Task: estimate the PET-OMat-S (machine-learned potential) result for Si7C in P-43m.
Answer: ΔH_f 0.16 eV per atom